Simulation summary

We ran r2SCAN+rVV10 on trigonal W4Mg3Se4S4Cl6 (P3) and found that its calculated band gap E_g is 1.93 eV.

We ran PET-MAD on the (001) surface of Pd29Tl7 (Pmm2) and found that its ΔE_ads of undissociated H2O (relaxed and computed with an ML potential) is -0.49 eV.

Measurements on SnCdO3 (R-3) find a band gap of 3.07 eV (ilmenite). We ran GW (G₀W₀@r2SCAN) on rhombohedral SnCdO3 (start: r²SCAN) and found that its calculated band gap E_g is 3.13 eV.

When Ba4Mn4CrO3(PO4)(P2O7)3 (P1) is calculated with r2SCAN+U (remark: the magnetic order is undecided), the net magnetic moment μ is 0.02 μB/atom.

When CaCdIn(OH)S3 (R-3m) is calculated with HSEsol, the calculated smallest direct band-gap energy E_g,dir is 2.38 eV, the calculated energy gap including spin-orbit interaction is 2.18 eV, the crystallographic density D_x is 4.35 g cm⁻³ and the energy above the lowest-energy combination of other phases is 77 meV per atom.

We ran DFT-HSE06 on monoclinic Ta2Te2O11 (C2/c) and found that its calculated band gap E_g is 3.02 eV.

Experiment gives NbLi3S4 (rock salt) a density of 2.92 g/cm³ (powder, mechanochemically prepared, may contain amorphous phase, gas pycnometry). When cubic NbLi3S4 (I-43m) is calculated with r2SCAN+rVV10, the crystallographic density D_x is 2.97 g cm⁻³, the energy above the lowest-energy combination of other phases is -22 meV per atom and the cohesive energy (E_coh) is 4.35 eV/atom.

When trigonal BiY2Na2Te2 (P-3m1) is calculated with r2SCAN+rVV10, the crystallographic density D_x is 5.40 g cm⁻³, the cohesive energy (E_coh) is 3.78 eV/atom and the DOS(E_F) is 0.304 per eV per atom.